DFT results

1. S-doped Σ9 (221)[1-10] symmetric tilt grain boundary of fcc Ir, 1 solute atom per 0.89 nm²: DFT-r2SCAN (remark: this method missed its lab check) segregation energy from a substitutional site in bulk Ir (negative if bound) (most stable site) -1.55 eV